Simulation summary

Compound, Symmetry, Theory, Calculated Eg [eV]
LaEuGe2O7, C2, HSE06, 3.75